Calculations on a (111) SrTiO3/SrHfO3 perovskite SL (2 and 2 cation planes in turn, stress-free, space group Pc, pseudocubic axes a ≤ b ≤ c, single domain at 0 K and fixed strain) with LDA (remark: the same calculation in r2SCAN+rVV10 missed its lab check; omits the quantum motion that keeps real SrTiO3 non-polar) yield a minimum principal static relative permittivity of 57.0, a middle principal value of the diagonalised static permittivity tensor of 81.1 and a largest eigenvalue of the static dielectric tensor of 99.3.

With r2SCAN+rVV10, we obtain for baddeleyite-type TiO2 (SG P21/c, σij = 0) (remark: not checked against measurements; the baddeleyite-type cell is probably only metastable; the baddeleyite-type cell's phonons weren't tested) a smallest unit cell dimension of 4.784 angstrom, a length of the second-longest cell vector of 4.860 angstrom, a largest lattice constant of 5.015 angstrom, a V/Z of 28.73 Å³ and a Δr_max from ideal atomic positions of 0.03 angstrom.

Calculations on m-phase ZrO2 (P21/c) containing yttrium at 3.12% and niobium at 3.12% of all cations (0 GPa, Zr30YNbO64 quasirandom supercell, single configuration) with HSE06 (remark: not checked against measurements) yield a shortest lattice parameter of the pseudocubic cell of 5.154 angstrom, a pseudocubic lattice parameter bpc, with apc ≤ bpc ≤ cpc of 5.198 angstrom and a longest pseudocubic lattice constant of 5.328 angstrom.

Calculations on missing O atom with N added, near the boundary of amorphous Al2O3 on amorphous InGaZnO4 (depth in a-InGaZnO4 = 2.4 Å, relative to interface 1) with TASK (remark: one site in one model; the glass itself may hold the carrier; a nearby site is lower; a lower state of another sort isn't counted; includes a wider rearrangement of the stack; the same calculation in HSE06 missed its lab check) yield an Et − Ev (+2/+1), a-InGaZnO4 of 0.69 eV.